Computed values

| Formula | Case | Theory | Remark | ⁷¹Ga quadrupole coupling C_Q (eQV_zz/h) [MHz] | Asymmetry η_Q of the quadrupole coupling tensor |
|---|---|---|---|---|---|
| amorphous InGaZnO4 generated with a cooling rate of 270 K/ps | Ga atom (bonded to 5 O; to 4 O without the defect; 2.42 Å from the defect) at an O vacancy holding one H (charge -1; as H on metal; the missing O was bonded to 2 In and 2 Ga; nearest metals Ga at 2.1 Å, In at 2.4 Å, Ga at 2.4 Å, In at 2.8 Å and In at 3.2 Å) | DFT (r2SCAN) | such values missed their lab check; a learned potential made the glass; it may ionize in a larger cell; metals trap two of the electrons, and in HSE06 such forms are almost never as stable as charge +1; includes a lasting rearrangement of the glass | 20.8 | 0.13 |